formula; space group; case; method; remark; result
4H-SiC; -; substitutional aluminum impurity at the silicon site paired with a substitutional vanadium impurity at the silicon site, 4H polytype, charge -1, spin 1/2, on the hexagonal site of Si and the quasi-cubic site of Si, about Cs symmetry, nucleus: C with 3 Si at 1.87 Å and 1 V at 1.97 Å, 1.97 Å from the atom with the most spin, mean of 2 alike; r2SCAN on HSE06 geometries; -; site spin magnetisation (Voronoi-cell integration) -0.008 electrons
amorphous InGaZnO4 with 6.9 OH per nm²; -; adsorbed product of the step O-Si(OEt)3* + H2O → O-Si(OH)(OEt)2* + EtOH (earlier: Si(OEt)4 binds at O-H and loses OEt as EtOH), coverage 0.86 per nm²; r2SCAN on r2SCAN+rVV10 geometries; "one small patch, and a learned potential made the glass; the surface is metastable, as it has a lower form; the product may have lower forms"; E_vac(with adsorbate) − E_vac(without adsorbate) 0.42 eV
bixbyite In2O3; Ia-3; Se on O's site, net spin 1 μB at charge +1 and 0 μB at charge 0; r2SCAN meta-GGA; "one charge is never the lowest (negative U); such barriers missed their lab check, and real ones can be far lower"; "classical electron trapping barrier from configuration-coordinate potential energy curves, defect charge +1 before capture 0.00 eV; nonradiative electron capture barrier in the Marcus approximation, charge state +1 before capture 0.00 eV"
hydrolytic Si–Si scission of SiF3-Si(GeH3)3, a cluster model for SiGe, in water; -; 3 additional explicit water molecules, pure water, associative mechanism; ωB97M-V/C-PCM//B3LYP-D4; this method missed its lab check; "ΔG‡(25 °C, largest rise from reactants or any earlier minimum) 92.5 kJ mol⁻¹; log10 of the pseudo-first-order Eyring rate constant per bond in s⁻¹ at 25 °C in pure water -3.4"